Computed values

We ran r²SCAN on niobium nickel germanide (NbNiGe) in I4/mmm and found that its g(EF) is 0.32 per eV per atom.
We ran r²SCAN on triiron tetraselenide (Fe3Se4) in C2/m and found that its real permittivity ε′ at 633 nm is 3.0 and its ε″(633 nm) is 13.
We ran r²SCAN on the 193Ir Mössbauer effect in Ni-Ir-Pt compound NiIrPt2 in R3m and found that its δ(Ir) relative to metallic Ir is 0.15 mm/s.
We ran r²SCAN on the Ni-Cu-Zn compound NiCu5Zn2 in P4/mmm and found that its 11 component of the elastic stiffness tensor in Voigt notation is 191 GPa, its 12 component of the elastic stiffness tensor in Voigt notation is 138 GPa, its 13 component of the elastic stiffness tensor in Voigt notation is 141 GPa, its 33 component of the elastic stiffness tensor in Voigt notation is 187 GPa, its 44 component of the elastic stiffness tensor in Voigt notation is 87.5 GPa and its 66 component of the elastic stiffness tensor in Voigt notation is 87.7 GPa.
When tin iridium telluride (SnIrTe4) in C2/m is calculated with r²SCAN+rVV10, the EFG Vzz (Sn) is -6.92 ×10²¹ V/m² and the EFG asymmetry (Sn) is 0.88.
When lanthanum aluminum iridium oxide (LaAlIrO6) in P-31c is calculated with r²SCAN, the total magnetic moment per atom is 0.00 μB per atom.
When C31H16BF13N2 in P1 is calculated with r²SCAN+rVV10, the E_f is -0.52 eV atom⁻¹.
We ran r²SCAN on Ba8RhPd2Ag in P2/m and found that its EFG Vzz (Ag) is 4.61 ×10²¹ V/m² and its EFG asymmetry (Ag) is 0.57.
When TlICl4 in Fddd is calculated with r²SCAN+rVV10, the effective mass of electrons along the crystallographic c axis is 0.39 m₀, the a-axis electron effective mass is 1.0 m₀ and the electron m* (∥ b) is 4.7 m₀.
We ran r²SCAN on CoRhZnGe in F-43m and found that its B0 is 185 GPa.
We ran r²SCAN on Ag7Au3Al in P3m1 and found that its absorptive part of the interband relative permittivity at 3 eV is 4.1 and its absorptive part of the interband relative permittivity at 5 eV is 4.1.
We ran r²SCAN on the Y-Co-Cu compound Y2Co15Cu2 in R-3m and found that its bulk resistivity times mean free path along the axis where the product is largest is 16.3 ×10⁻¹⁶ Ω m² and its current spin polarisation P is 76 %.